We ran r²SCAN on Lu$_{2}$Cr$_{2}$C$_{3}$ in C2/m and found that its average volume per atom is 12.7 Å3/atom.